formula & system & functional & Ga–As(leaving group) distance [Å] & abs(ν$_{imag}$) [cm^-1] \\
\hline
second transition structure along the aqueous reaction pathway for water-induced Ga–As scission in GaAs modeled as a Ga(OH)$_{2}$(H$_{2}$O)-AsH$_{2}$ cluster & 4 further explicit waters, in pure water, hydrolysis; at this point: Ga-As breaks & B3LYP-D4/C-PCM & 3.114 & 37 \\